Calculations on a (0001)-oriented hexagonal zinc metatitanate surface (4.6 Å thick film) with DFT (PBEsol) yield a mean NN distance of 1.880 Å, a slab thickness between the outermost nuclei of 2.881 Å and a separation of the closest pair of atoms of 1.871 Å. Calculations on the (10-10) surface of w-BN in P63mc (6.6 Å film) with DFT (PBE) yield a mean NN distance of 1.424 Å, a slab thickness between the outermost nuclei of 7.928 Å and a separation of the closest pair of atoms of 1.424 Å. Calculations on a (1 1 0)-oriented cubic MgCuSn surface in F$\bar{4}$3m, cubic (4.4 Å thick film) with DFT (PBEsol) yield a mean NN distance of 2.600 Å, a slab thickness between the outermost nuclei of 2.266 Å and a separation of the closest pair of atoms of 2.594 Å. Calculations on a (11$\bar{2}$0)-oriented trigonal ordered GaP$_{0.5}$As$_{0.5}$ surface in P3m1, trigonal (7.8 Å thick film) with DFT (PBEsol) yield a mean NN distance of 2.348 Å, a slab thickness between the outermost nuclei of 6.489 Å and a separation of the closest pair of atoms of 2.300 Å. With DFT (PBE), we obtain for a (11$\bar{2}$0)-oriented rhombohedral ZnSiPAs surface in R3m, rhombohedral (5.8 Å thick film) a mean NN distance of 2.320 Å, a slab thickness between the outermost nuclei of 4.501 Å and a separation of the closest pair of atoms of 2.287 Å. Calculations on the (1 1 0) facet of cubic ZnO (zinc(II) oxide) in F$\bar{4}$3m, cubic (4.9 Å thick film) with DFT (PBE) yield a mean NN distance of 1.907 Å, a slab thickness between the outermost nuclei of 3.263 Å and a separation of the closest pair of atoms of 1.869 Å. With DFT-LDA, we obtain for a (1 1 0)-oriented rock salt lead(II) selenide surface in Fm$\bar{3}$m, cubic (14.9 Å thick film) a mean NN distance of 2.922 Å, a slab thickness between the outermost nuclei of 12.70 Å and a separation of the closest pair of atoms of 2.862 Å. With DFT (r2SCAN), we obtain for a (0 1 0)-oriented orthorhombic In$_{2}$AlAs$_{2}$Sb surface in Imm2, orthorhombic (8.6 Å thick film) a mean NN distance of 2.597 Å, a slab thickness between the outermost nuclei of 7.166 Å and a separation of the closest pair of atoms of 2.501 Å. With DFT-LDA, we obtain for the (1 0 0) facet of tetragonal Hf$_{2}$Si (dihafnium silicide) in I4/mcm, tetragonal (9.7 Å thick film) a mean NN distance of 2.662 Å, a slab thickness between the outermost nuclei of 8.146 Å and a separation of the closest pair of atoms of 2.555 Å. With DFT (r2SCAN), we obtain for a (11$\bar{2}$0)-oriented hexagonal TaWN$_{2}$ surface in P$\bar{6}$m2, hexagonal (8.7 Å thick film) a mean NN distance of 2.120 Å, a slab thickness between the outermost nuclei of 7.169 Å and a separation of the closest pair of atoms of 2.031 Å. With PBE+D3(BJ), we obtain for a two-dimensional structure of 1T-hafnium(IV) selenide (4L) a mean NN distance of 2.671 Å, a vertical height h between the lowest and highest atoms of 21.42 Å and a mean layer spacing of 6.081 Å. With DFT (PBEsol), we obtain for a (0 1 0)-oriented monoclinic ordered Sn$_{0.5}$Ge$_{0.5}$Te surface in Cm, monoclinic (8.6 Å thick film) a mean NN distance of 2.821 Å, a slab thickness between the outermost nuclei of 6.646 Å and a separation of the closest pair of atoms of 2.766 Å.